Simulation summary

| Crystal | Space group | System | Functional | Remark | Shortest Pt–O bond length, q = +6 [Å] | Distance of the Pt atom from the lattice site, charge +6 [Å] | Shortest Pt–O bond length, q = +5 [Å] | Distance of the Pt atom from the lattice site, charge +5 [Å] | Shortest Pt–O bond length, q = +2 [Å] | Distance of the Pt atom from the lattice site, charge +2 [Å] |
|---|---|---|---|---|---|---|---|---|---|---|
| cubic SrTiO3 | Pm-3m | Pt on Sr's site | DD-RSH-CAM | this charge state isn't settled | 1.95 | 0.90 | 1.92 | 0.98 | 1.87 | 1.06 |